Crystal & Case & Theory & Remark & Result \\
\hline
gallium arsenide & defect pair of a Ga antisite on the As site and interstitial Li, charge 0, Cs but nearly C3v symmetry, local vibrational mode: the 3rd highest of 4 & r²SCAN & - & fraction of the mode's kinetic energy localized on the defect's Li atom 0.85; fraction of the mode's kinetic energy on an As atom 2.54 Å from the defect's Li (larger fraction of 2 such atoms) 0.06; kinetic energy distribution (KED) fraction for the more weakly contributing of 2 As atoms located 2.54 Å from the defect Li 0.04; angle of the mode eigenvector to a ⟨110⟩ axis at the defect's lithium atom 8 degrees \\
decomposition of adsorbed Ni(CH₃N(CH₃)CH₂CHN(CH₃)CH₃)Cl₂ into adsorbed NiCl₂ and adsorbed CH₃N(CH₃)CH₂CHN(CH₃)CH₃ on the Al-terminated (100) surface of NiAl & - & rev-vdW-DF2 & the saddle has no imaginary mode on a rigid slab; an earlier saddle may be higher & Ni-N bond length in the transition state (breaking bond) 2.50 Å; total net Bader charge of the adsorbed species in the TS geometry -3.09 e; ΔE_ZPE‡ for the forward reaction -0.05 eV \\
solid Fe(C6H12NS2)3 (C6H12NS2 has SMILES CCN(C(=S)[S-])C(C)C) & molecular crystal, space group P21/c, 4 formula units per primitive cell & PBE0-D4//rev-vdW-DF2 & the same calculation in rev-vdW-DF2 missed its lab check on differences between like compounds & sublimation energy excluding zero-point and thermal contributions 185.5 kJ mol⁻¹; heat of sublimation at 298 K (approximated as static energy − 2RT) 180.5 kJ mol⁻¹; D4 contribution to ΔE_sub (static) 193.9 kJ mol⁻¹ \\
Au interstitial in a-TaB₂ & initial guess: largest voids, structure relaxed, mean across sites & PBEsol on r2SCAN geometries & the same calculation in r2SCAN missed its lab check; a learned potential made the glass; other atoms move most in some hops; single hops understate the barrier to diffusion & migration barrier of the lowest-energy single hop, relative to its starting site 2.11 eV; insertion energy at the transition state of the easiest hop, with respect to bulk Au 3.88 eV \\